First-principles data

At the rev-vdW-DF2 level, outward diffusion of N at the Mo(100) surface (1.3 N atoms/nm², from its most stable site 2.15 to 4.3 Å deep to that up to 2.15 Å deep) (remark: this method missed its lab check) shows an overall energy barrier without zero-point correction of 0.96 eV, a zero-point vibrational energy (ZPVE) correction to the barrier height of -0.02 eV and a frequency prefactor evaluated at 300 °C of 6.7e+12 s⁻¹.
According to PBEsol ΔSCF on r2SCAN geometries, a gallium atom occupying a hafnium lattice site paired with a lanthanum atom occupying a zirconium lattice site (GaHf–LaZr) in HfZrO$_{4}$ (HZO) (Pc, No. 7) (polar orthorhombic phase, Hf and Zr in alternate (001) planes, charge -2, atom: Ga with 6 O at 1.88 to 2.44 Å, part of the defect) (remark: such values missed their lab check, which had only other elements) has a Ga 2p core-level shift with respect to Ga_Hf in the -1 charge state of -0.18 eV.
At the rev-vdW-DF2 on r2SCAN+rVV10 geometries level, the reaction Ge-Se + NH3 → Ge-NH2 + H-Se of one molecule with one Ge-Se bond in GeSe$_{2}$ (amorphous) (at one 2.4 Å bond picked for a low product, with the attacked Ge bonded to 4 Se, and the leaving Se to 1 Se and 1 Ge at an angle of 108° to the bond) (remark: the same calculation in r2SCAN+rVV10 missed its lab check on reaction energies; a learned potential made the glass) shows a reaction energy relative to the gas-phase molecule and the pristine glass (negative = exothermic) of 0.11 eV.
According to HSE06 on r2SCAN geometries, an In atom (bonded to 6 O at 2.05 to 2.30 Å) in amorphous indium-gallium oxide (1:2 In:Ga) (defect-free quenched configuration #6) (remark: such values missed their lab check, which had only other elements; a learned potential made the glass) has a nuclear quadrupole interaction constant C_Q(¹¹⁵In) of -210 MHz.
According to r2SCAN meta-GGA, Si at the Σ13 (510)[001] symmetric tilt grain boundary in bcc W (one solute atom per 0.77 nm²) (remark: this method missed its lab check) has an impurity segregation energy from substitutional solution in bulk tungsten, energetically most favourable site (negative if bound) of -2.09 eV.
According to optB88-vdW//rev-vdW-DF2, the reaction Al(CH3)* → Al* + CH3* on Al-terminated D023-ZrAl3(110) (remark: the same calculation in rev-vdW-DF2 missed its lab check) has a forward barrier E$_{a}$,fwd, referenced to the adsorbed reactant of 0.82 eV.
At the HSE06 hybrid DFT level, O on P's site next to Zn on Ga's site in zinc-blende GaP (F-43m) (charge -1, spin 1/2, about Cs symmetry, nucleus: O with 2 Ga at 1.94 Å and 1 Zn at 2.12 Å, part of the defect, 2.75 Å from the atom with the most spin) (remark: this charge is never the stable one) shows a smallest-magnitude principal value of the ¹⁷O hyperfine tensor of -168 MHz, a principal component of A(¹⁷O) with the second-largest magnitude of -168 MHz, a principal component of A(¹⁷O) with the largest absolute value of -194 MHz and an A$_{iso}$^core(¹⁷O) of 3.05 MHz.
At the HISS level, Sb on Y's site in cubic Y2O3 (Ia-3) (on the Y site with 6 O neighbours at a mean 2.28 Å, net spin 1 μB at charge -1 and 0 μB at charge -2) (remark: one charge is never the lowest (negative U); such barriers missed their lab check, and real ones can be far lower) shows a classical barrier for electron capture at charge state -1 (configuration-coordinate diagram) of 0.03 eV and an activation barrier for capture of an electron at charge -1, Marcus model of 0.04 eV.
According to DD-RSH-CAM, a palladium atom occupying an aluminum lattice site (PdAl) in luzonite-type Ga$_{3}$AlAs$_{4}$ (alloy with ordered site occupancies) (remark: less sure for a partly filled d or f shell; a charge may not be stable) has an ε(-2/-3) − E$_{v}$ of 1.86 eV and an E$_{c}$ − ε(-2/-3) of 0.03 eV.
According to PBEsol ΔSCF on r2SCAN+rVV10 geometries, a C atom (in C12H33N4Zr; bonded to 3 H and N; C-N 1.44 Å; one of 3 alike) of reacted Zr(NEtMe)4 (turned into C12H33N4Zr (with H from the slab, on O)) on (0001) face of beta-Si$_{3}$N$_{4}$ bearing 6.0 OH and 6.0 NH species per square nanometre (adsorbate coverage of 0.67 per nm²) (remark: its lab check passed, but had no case like this; the surface is metastable, as it has a lower form; other products may be lower) has a C 1s core ionization energy (relative to the vacuum level of the surface with no adsorbate, calibrated using one experimental peak) of 290.65 eV.
According to r2SCAN on r2SCAN+rVV10 geometries, an I atom (in I3Ti; bonded to Ti, and to Ir of the surface; one of 2 alike) of reacted TiI4 (split into I3Ti (on Ir and O) and I (on Ir)) on Ir(111) slab with a p(2×2) array of O adatoms in threefold fcc positions (¼ monolayer) (adsorbate coverage of 0.98 per nm²) (remark: other products may be lower) has a Bader effective charge of iodine in the ground state of -0.19 e, an I Bader charge (core-hole state, incl. hole charge) of 0.12 e, an increase in the adsorbate's Bader electron population with the core hole (an overestimate of the charge transfer) of 0.79 and a difference between the highest and lowest initial-state I 3d5/2 shifts of like atoms of 0.23 eV.
At the r2SCAN meta-GGA level, AlAs (F-43m) at a substitutional Cd doping level of 6.8×10²⁰ cm⁻³ (Al-site dopant fraction x = 3.12%) (periodic dopants in charge state q = 0, undoped lattice parameters from r2SCAN, w/o SOC) (remark: not checked against measurements) shows an energy difference between the valence band edge and the Fermi level (E$_{v}$ − E$_{F}$) of 0.118 eV and an ε$_{c}$ − ε$_{F}$ of 1.840 eV.
At the r2SCAN meta-GGA level, ordered C-for-N substitution (1 per 8 N sites) in TiN (titanium nitride) (Fm$\bar{3}$m, No. 225) (neutral Ti8N7C cell of symmetry Fm-3m) (remark: good to about 1 Å³) shows a volume change per C atom relative to the pure host of 1.3 Å3.
According to harmonic transition-state theory on RPBE//rev-vdW-DF2, the reaction Rh(C2H4)2(Cp)* + O* → Rh(cyclo[CCHCHCHCH])(C2H4)2* + OH* on Rh(100) (remark: an adsorbate's ring lies on the surface, and has nearly left its metal) has a log10(k$_{f}$/s⁻¹) at 200 °C, per site at unit coverages of 1.6, a log10(k$_{f}$/s⁻¹) at 300 °C, per site at unit coverages of 3.4, a log10(k$_{f}$/s⁻¹) at 400 °C, per site at unit coverages of 4.7 and a log10 of the backward rate constant in site⁻¹ s⁻¹ at 300 °C and unit coverages of -3.4.
At the rev-vdW-DF2 level, the reaction AlH(CH3)2* → AlH(CH3)* + CH3* on Al-terminated Al3Ta(110) precovered with 8.6 CH3O per nm² (1.4 nm² cell) (remark: this method missed its lab check on clean surfaces' barriers; the layer has a lower arrangement that the search missed; the surface itself rearranges; the layer rearranges into a higher form than its reference, and a lower one may exist; only an estimate, as no saddle converged; it binds differently on the clean surface) shows a ΔE$_{a}$,app (covered − clean), with gas-phase reference states of 1.75 eV.
At the ωB97M-V//r2SCAN+rVV10 level, the reaction Ca(C2H5)2* → Ca vacancy + Ca(C2H5)2(g) at a top Ca atom (originally bonded to 7 F) on CaF$_{2}$(111) (1.52 nm² slab cell) (remark: not checked against measurements) shows a desorption energy (E$_{des}$) of the etch product of 5.81 eV.
At the transition-state theory on PBEsol with r2SCAN+rVV10's prefactor level, a single zinc adatom at an A-type step, with its square microfacet, on Au(111) (remark: the same calculation in r2SCAN+rVV10 missed its lab check on barriers; the prefactor is assumed, and may be tenfold off) shows a Γ$_{ex}$ per path for step descent at 25 °C of 1.4e+10 s⁻¹ and a Γ$_{ex}$ per path for step descent at 100 °C of 3.8e+10 s⁻¹.
At the optB88-vdW//rev-vdW-DF2 level, the surface step SiBr$_{3}$CH$_{3}$* → SiBr$_{3}$* + CH$_{3}$* on silicon/titanium-terminated C54-TiSi$_{2}$(131), cell axes a < b < c (remark: not checked against measurements) shows an energy change of the surface reaction, each species adsorbed on its own of -1.12 eV.
At the r2SCAN on HSE06 geometries level, a calcium atom occupying an aluminum lattice site paired with a lithium atom occupying an aluminum lattice site (CaAl–LiAl) in AlN (aluminum nitride) (charge 0, spin 1/2, about C1 symmetry, nucleus: Li with 4 N at 1.87 to 2.04 Å, part of the defect, 2.04 Å from the atom with the most spin) (remark: the sign means little, as η is near 1) shows a C$_{Q}$(⁷Li) of 0.40 MHz.
According to r2SCAN meta-GGA, an In atom (bonded to 6 O; 3.20 Å from the defect) at interstitial H (charge +1; as a hydroxyl; nearest metals Zn at 2.3 Å, Zn at 2.4 Å, Zn at 2.5 Å, Zn at 2.6 Å and Zn at 3.1 Å) in amorphous In-Zn oxide (In:Zn = 1:5) (remark: such values missed their lab check, which had only other elements; a learned potential made the glass) has a nuclear quadrupole interaction constant C_Q(¹¹⁵In) of -242 MHz and an asymmetry parameter η of the electric field gradient tensor of 0.07.
At the r2SCAN+rVV10//rev-vdW-DF2 level, WBr(ad) → W(ad) + Br(ad) on the Si-terminated tetragonal WSi$_{2}$(112) slab pre-dosed with 14.5 Si per nm² (slab cell with a surface area of 1.24 nm²) (remark: the same calculation in rev-vdW-DF2 missed its lab check on clean surfaces' barriers; the barrier may be too high, as the path starts above the reactants' lowest state; the search may have missed a lower arrangement of the layer) shows a ΔE$_{a}$,app (covered − clean), with gas-phase reference states of -0.31 eV.
At the r2SCAN-D4//ωB97X-D3(BJ) level, the gas-phase Hhfac-elimination reaction Rh(hfac)(CO)$_{2}$ + N$_{2}$H$_{4}$ → Rh(NH$_{2}$NH)(CO)$_{2}$ + Hhfac (Hhfac: hexafluoroacetylacetone (enol), hfac: hexafluoroacetylacetonate) (remark: the same calculation in ωB97M-V missed its lab check on transition metals' reaction enthalpies) shows an enthalpy change from reactants to products at 298 K of 66.3 kJ/mol.
At the ωB97M-V/SMD//B3LYP-D4 with no outer waters level, [Ti(H$_{3}$SiO$_{4}$)$_{2}$(OH)$_{3}$(H$_{2}$O)]− in water (octahedral, singlet, ligand bound by 2 O, protonated at O ×6; ligand, in any protonation state: silicate) shows a highest occupied MO energy of -10.498 eV, a lowest virtual orbital energy ε$_{L}$ (possibly a diffuse state) of 0.516 eV, a Gibbs energy of solvation in a continuum solvent of -321.6 kJ/mol and a dipole moment (origin at the center of mass) of 10.63 D.
At the transition-state theory on rev-vdW-DF2//r2SCAN+rVV10 level, the ligand transfer F* + BCl3 → Cl* + BFCl2, which hands Cl to a top La atom (originally bonded to 9 F; already with 1 Cl in place of as many F) on LaF$_{3}$(0001) (1.33 nm² slab cell) (remark: r2SCAN+rVV10 missed its lab check on barriers; a lower path may exist; other bonds change too) shows a log10 of the rate of passing over the activation barrier in s⁻¹ per available site, gas reactant at 1 Torr, 350 °C of 4.1, a log10 of the surface reaction rate constant in s⁻¹ at 150 °C, from the adsorbed state of 6.2, a log10 of the surface reaction rate constant in s⁻¹ at 250 °C, from the adsorbed state of 7.5 and a log10 of the surface reaction rate constant in s⁻¹ at 350 °C, from the adsorbed state of 8.4.